DFT results

SOF2 (Cm) was studied in HSE06+D3, where its volume per atom equals 18 Å3/atom.